Calculated properties

Calculations on corundum-type Tl2O3 with PBE (remark: doubtful) yield a Voigt–Reuss–Hill shear modulus of 31.93 GPa, an E_VRH of 87.30 GPa, an elastic stiffness constant C11 of 184.0 GPa, an elastic stiffness constant C12 of 113.7 GPa, an elastic stiffness constant C13 of 74.77 GPa and an elastic stiffness constant C33 of 126.2 GPa.